First-principles data

According to rMS-RPBEl, Zr4AgZn (P4/mmm) has a calculated VBM–CBM gap of 0.00 eV. At the DD-r2SCANH level, MgAl2Se4 (I-42m) ((001) in-plane biaxial strain of +3%, no out-of-plane cell relaxation) shows a calculated VBM–CBM gap of 3.58 eV. At the HISS level, Mn9CoPt2 (P-3m1) (remark: not the ground state) shows a calculated VBM–CBM gap of 0.00 eV. At the MN15-L level, Mg2Hg2Se3S (Pm) shows a calculated VBM–CBM gap of 1.19 eV. According to DFT-HSE06, Ba2ScSnO6 (Fm-3m) has a calculated VBM–CBM gap of 0.00 eV. At the DFT-HSE06 level, KAgSe (P4/nmm) (shear strain of +3.6% between the [001] and [110] directions) shows a calculated VBM–CBM gap of 1.36 eV. At the DFT (LDA) level, TaMoCo2 (Pmmm) shows a calculated VBM–CBM gap of 0.00 eV. According to evGW0@r2SCAN, MgCN2 (R-3m) has a calculated VBM–CBM gap of 6.73 eV.